NiAs-type barium oxide (space group P6_3/mmc) (initial space group P63/mmc) was studied in DFT-PBEsol, where its G_Hill equals 30.11 GPa, its E_Hill equals 79.86 GPa, its energy relative to the rock-salt phase equals 3.00 meV/atom, its Poisson's ratio from the Hill-averaged bulk and shear moduli equals 0.326 and its longitudinal sound velocity v_l (polycrystalline) equals 4.267 km/s. In experiments on BaO (cubic, Fm-3m), the shear modulus is 36 GPa (single crystal, 298 K, Hill average from single-crystal moduli). In experiments on BaO (rock salt, Fm-3m), the Poisson's ratio is 0.282 (280 K, adiabatic, Hill average of single-crystal constants, ultrasonic pulse) and the longitudinal speed of sound is 4.523 km/s (298 K, adiabatic, Hill average of single-crystal constants, ultrasonic pulse). Within MACE-MPA-0 (machine-learned potential), Au2MgZn (space group P4/mmm) is found to have a G_Hill of 21.95 GPa, an E_Hill of 61.06 GPa, an elastic stiffness constant C11 of 103.0 GPa, an elastic stiffness constant C12 of 88.49 GPa, an elastic stiffness constant C13 of 88.02 GPa and an elastic stiffness constant C33 of 104.0 GPa. Within SevenNet-0 (machine-learned potential), Ga3 Gd1 O6 (space group C2/m) is found to have a G_Hill of 52.85 GPa, an E_Hill of 138.3 GPa, a highest Γ-point phonon frequency of the simulation cell of 723.3 cm^-1, a Poisson's ratio from the Hill-averaged bulk and shear moduli of 0.308, a longitudinal sound velocity v_l (polycrystalline) of 5.667 km/s and a polycrystalline transverse sound velocity of 2.985 km/s. Ag1 Ba2 O4 (space group I4/mmm) was studied in DFT-PBEsol, where its G_Hill equals 47.59 GPa, its E_Hill equals 123.9 GPa, its elastic stiffness constant C11 equals 181.6 GPa, its elastic stiffness constant C12 equals 66.33 GPa, its elastic stiffness constant C13 equals 59.80 GPa and its elastic stiffness constant C33 equals 200.6 GPa. Within DFT (r2SCAN), Bi1 In1 O6 Sb1 Sc1 (space group R3) is found to have a G_Hill of 35.14 GPa, an E_Hill of 84.86 GPa, an elastic stiffness constant C11 of 140.1 GPa, an elastic stiffness constant C12 of 57.78 GPa, an elastic stiffness constant C13 of 3.74 GPa and an elastic stiffness constant C33 of 71.00 GPa. alpha-aluminum hydride was studied in DFT-PBEsol, where its G_Hill equals 47.77 GPa, its E_Hill equals 101.3 GPa, its elastic stiffness constant C11 equals 88.28 GPa, its elastic stiffness constant C12 equals -8.88 GPa, its elastic stiffness constant C13 equals 19.77 GPa and its elastic stiffness constant C33 equals 124.2 GPa. Within SevenNet-0 (machine-learned potential), Cu5 Mg1 (space group P6/mmm) is found to have a G_Hill of 36.47 GPa, an E_Hill of 98.67 GPa, an elastic stiffness constant C11 of 153.0 GPa, an elastic stiffness constant C12 of 83.05 GPa, an elastic stiffness constant C13 of 84.98 GPa and an elastic stiffness constant C33 of 202.1 GPa. Within MACE-MPA-0 (machine-learned potential), As4 La3 Y1 (space group Cmmm) is found to have a G_Hill of 43.59 GPa, an E_Hill of 106.6 GPa, a Poisson's ratio from the Hill-averaged bulk and shear moduli of 0.223, a longitudinal sound velocity v_l (polycrystalline) of 4.568 km/s, a polycrystalline transverse sound velocity of 2.728 km/s and an elastic Debye temperature θ_D of 294.1 K.